Q: What does GGA-PBEsol give for tetragonal Na2Pt2B in P4/mbm, No. 127 (wavelength: 633, thickness: 10)?
A: The color coordinate a* is 2, the b* is -16, the chroma C* is 16, the solar-weighted absorptance of a planar surface is 59 %, the visible light transmittance of a film 10 nm thick is 54 % and the width of the spectral range with hyperbolic behavior is 0.38 eV.

Q: What does r²SCAN+D4 give for LuCuSe2 in Pnma?
A: The electron effective mass for density of states calculations is 1.35 mₑ, the minimum CB to CB+1 separation ΔE_min around the CBM is 0.02 eV, the smallest principal value of the conduction-band effective mass tensor is 0.25 mₑ, the effective electron mass m_n* in the direction of largest mass is 2.07 mₑ, the energy separation to the next conduction band at the CBM is 0.28 eV and the hole DOS mass is 0.76 mₑ.